Calculated properties

compound & symmetry & system & theory & remark & result & measured \\
\hline
orthorhombic Cu$_{3}$BaO$_{4}$ & Cmmm & - & DFT-LDA & - & electronic density of states near the Fermi level (within about 0.2 eV) 0.377 states/eV per atom & - \\
Heusler SnCoCu$_{2}$ & - & - & LDA (VWN) & - & electronic density of states near the Fermi level (within about 0.2 eV) 0.841 states/eV per atom; average Fermi velocity 3.699 10⁵ m/s; spin polarisation in the vicinity of the Fermi level -41.66 %; maximum spin magnetic moment on a single atom 0.773 Bohr magnetons & - \\
InAl7P5As3 & Cm & - & GFN1-xTB (tight binding) & - & polycrystalline shear modulus in the Voigt-Reuss-Hill approximation 31.21 GPa; Hill Young's modulus E$_{H}$ 80.93 GPa; ν$_{VRH}$ 0.296; empirically predicted hardness H$_{V}$ 4.713 GPa; longitudinal wave velocity of the polycrystalline aggregate 5.789 km/s; aggregate shear-wave velocity V$_{S}$ 3.114 km/s & - \\
tetragonal PbFe$_{2}$BaO$_{6}$ & P4/mmm & -0.8% (001) biaxial strain & DFT (r2SCAN) & - & magnetization M 0.78 μ_B/atom & - \\
rhombohedral Zr$_{5}$C$_{2}$N$_{3}$ & R$\bar{3}$m & - & DFT (PBEsol) & - & formation energy -1.59 eV/atom & - \\
tetragonal niobium disulfide & I4$_{1}$/a & - & MACE-MPA-0 (machine-learned potential) & doubtful: it relaxed to a cell whose proportions differ from the given one's by over 8% & formation energy -0.86 eV/atom & NbS2 (phase not stated): formation enthalpy -356 kJ/mol (298.15 K) \\
cubic Ni$_{2}$OsSi & Fm$\bar{3}$m & - & DFT (PBE) & - & average volume per atom 12.0 Å^3/atom & - \\
fluorite-type silica & Fm$\bar{3}$m & - & DFT (r2SCAN) & doubtful: it includes the strain energy of another functional's geometry & total-energy difference E − E_I4/mmm 1325 meV per atom & - \\
hexagonal Ga$_{2}$SeS & P6$_{3}$mc & under uniaxial strain of +2% in the [1$\bar{1}$00] direction, other dimensions fixed & PBEsol+D3 & - & harmonic average of the effective mass of holes over crystal directions 0.273 m_0; strain energy per atom 2.590 meV per atom; stress along the uniaxial loading direction (positive for tension) 2.037 GPa & - \\
trigonal AlScYN$_{3}$ & P3m1 & +2.4% [1$\bar{1}$00] uniaxial strain & DFT (PBE) & - & strain energy per atom 5.121 meV per atom; stress along the uniaxial loading direction (positive for tension) 5.665 GPa & - \\
rhombohedral Zn$_{5}$S$_{3}$SeTe & R3m & - & DFT (PBE) & - & formation energy -0.66 eV/atom & - \\
body-centered cubic gold & - & - & rVV10 & - & electronic density of states near the Fermi level (within about 0.2 eV) 0.302 states/eV per atom; average Fermi velocity 13.47 10⁵ m/s & - \\